| crystal | space group | functional | remark | energy relative to the P42/mnm order [meV/atom] |
|---|---|---|---|---|
| orthorhombic Li2MnF6 | #65 | r²SCAN | doubtful: it includes the strain energy of another functional's geometry | 111.6 |